DFT results

Q: What does DFT (r2SCAN) give for Cu2P2SeS [Cc]?
A: The density is 4.56 g/cm³, the energy above competing phases is 25 meV/atom and the cohesive energy is 3.56 eV/atom.

Task: estimate the r2SCAN+rVV10 result for LaSr2N2 [P-3m1].
Answer: magnetic moment 0.00 μB/atom

Task: estimate the r2SCAN+rVV10 result for TaOIBr [C2/m].
Answer: density 6.82 g/cm³, energy above competing phases -2 meV/atom and cohesive energy 5.17 eV/atom

Task: estimate the Boltzmann equation in PET-MAD, on a structure that the potential relaxed and DFT didn't result for CuLa2RbTe4 [Cmcm] (temperature: 300).
Answer: mean lattice thermal conductivity at 300 K by the Boltzmann equation in a learned potential 1.00 W/(m K), lattice thermal conductivity in its best direction at 300 K by the Boltzmann equation in a learned potential 1.49 W/(m K), lattice thermal conductivity in its worst direction at 300 K by the Boltzmann equation in a learned potential 0.76 W/(m K), ratio of the best direction's lattice thermal conductivity to the worst's at 300 K by the Boltzmann equation in a learned potential 1.97, mean lattice thermal conductivity with one isotope of each element at 300 K by the Boltzmann equation in a learned potential 1.01 W/(m K) and mean width of the phonons, as a share of their frequency, at 300 K by the Boltzmann equation in a learned potential 2.7 %

Task: estimate the DFT (PBEsol) result for Ba4Mo8N17 [P312].
Answer: volume 16.2 Å³/atom

Q: What does DFT (r2SCAN) give for Ta3Ca2LiO10 [I-4m2]?
A: The electron effective mass is 0.44 m_e.

Q: What does r2SCAN, harmonic give for BaLa2O4 [Pnma] (element: Ba)?
A: The root-mean-square displacement of Ba along one axis at 298 K by r2SCAN is 0.095 Å.

Q: What does hybrid DFT (HSE06) give for CdZrAs2O8 [I-4m2]?
A: The magnetic moment is 0.00 μB/atom.

Q: What does r2SCAN, of the electrons alone, at long wavelengths give for AgK3Cl4 [R3m]?
A: The birefringence is 0.036 and the refractive index is 1.593.

Task: estimate the DFT (PBEsol) result for WRePt [P-6m2] (wavelength: 633, thickness: 10).
Answer: least plasma energy over polarisations 3.28 eV, reflectance at 633 nm 65 %, plasmonic quality −ε1/ε2 at 633 nm 0.19, lightness L* 83, redness a* 1 and yellowness b* 1

Task: estimate the hybrid DFT (HSE06) result for GaIn2SbSe3 [P3m1].
Answer: theoretical least direct gap 0.44 eV

Q: What does DFT (PBE) give for In3AsTeSe2 [Pmm2]?
A: The volume is 32.7 Å³/atom.

Task: estimate the Boltzmann equation in PET-MAD, on a structure that the potential relaxed and DFT didn't result for MgP2O6 [C2/c] (temperature: 300).
Answer: share of the lattice thermal conductivity that is tunnelling between modes at 300 K by the Boltzmann equation in a learned potential 6 %, share of the heat-carrying phonons' scattering that is by four-phonon collisions at 300 K by the Boltzmann equation in a learned potential 16 % and free path beyond which half of the heat is carried at 300 K by the Boltzmann equation in a learned potential 12.4 nm

Task: estimate the DFT (r2SCAN) result for Rb2Po2O5 [Pba2].
Answer: volume 19.2 Å³/atom

Task: estimate the r2SCAN+D4, averaged at 300 K result for AuCu3I4 [P-43m].
Answer: mean hole mass 0.82 mₑ

Q: What does DFT (r2SCAN) give for Cd2NaSbTe [P3m1]?
A: The formation energy is -0.51 eV/atom.